Simulation summary

* SnGeSe2 [No. 31]: r²SCAN electron effective mass for density of states calculations 0.79 m₀, m*_DOS,h 0.66 m₀, smallest vertical gap to the next band up among states near the conduction band edge 0.52 eV, electron effective mass in the lightest direction 0.11 m₀, maximum directional electron effective mass 0.62 m₀, energy separation between the CBM and the opposite-spin conduction band edge 0.00 eV